{"formula": "trigonal BiInAu3", "sg": "P3m1", "case": "+1% biaxial strain parallel to (0001)", "xc": "LAK", "electronic DOS in a window of about ±0.2 eV centered on the Fermi energy [states/eV per atom]": 0.316}
{"formula": "tetragonal AlMo4Ti5", "sg": "P4/mmm", "xc": "DFT-PBEsol", "heat of formation [eV/atom]": -0.16}
{"formula": "trigonal PbInIO6", "sg": "P312", "xc": "DFT-r2SCAN", "Debye temperature (elastic) [K]": 319.2}
{"formula": "cubic PtTa", "sg": "Pm-3m", "xc": "DFT-PBEsol", "remark": "doubtful: two programs disagree under PBEsol", "refractive index at 193 nm": 1.931, "extinction coefficient k at 193 nm": 2.885}
{"formula": "ZrV2SnSe8", "sg": "P-3m1", "case": "spins ferromagnetic", "xc": "rev-vdW-DF2", "atomic volume [Å^3/atom]": 22.8}
{"formula": "orthorhombic V2NbSb", "sg": "Ama2", "xc": "DFT-HSE06", "atomic volume [Å^3/atom]": 15.8}
{"formula": "GaBPAs", "sg": "Pmm2", "xc": "DFT-r2SCAN", "theoretical energy band gap [eV]": 0.47}
{"formula": "trigonal SnMgCl6", "sg": "P312", "xc": "PBEsol+D3", "atomic volume [Å^3/atom]": 22.4}
{"formula": "orthorhombic ordered MgP0.5Sb1.5", "sg": "Cmc21", "xc": "TPSSh", "theoretical direct band gap [eV]": 0.876}
{"formula": "triclinic NaSeO4", "sg": "P-1", "xc": "DFT (LDA)", "theoretical direct band gap [eV]": 2.829}
{"formula": "BaSr2FeO5", "sg": "Immm", "case": "spins alternating (110) planes", "xc": "DFT-PBEsol", "atomic volume [Å^3/atom]": 14.2}
{"formula": "FePd4Pt4", "sg": "C2/m", "xc": "DFT-HSE06", "theoretical energy band gap [eV]": 0.00}
{"formula": "tetragonal CoRbF3", "sg": "P4/mmm", "case": "constrained to the KCoF3 lattice", "xc": "DFT-r2SCAN", "net magnetic moment μ [Bohr magnetons per atom]": 0.00}
{"formula": "monoclinic O2BrF", "sg": "Cc", "xc": "rev-vdW-DF2", "remark": "doubtful", "average electron effective mass [m0]": 1.68}
{"formula": "tetragonal Y2LaO4I", "sg": "P4/mmm", "xc": "r²SCAN0", "theoretical direct band gap [eV]": 4.261}
{"formula": "cubic Li2AgSc", "sg": "Fm-3m", "xc": "DFT-PBEsol", "remark": "doubtful", "mean nearest-neighbour distance [Å]": 2.792}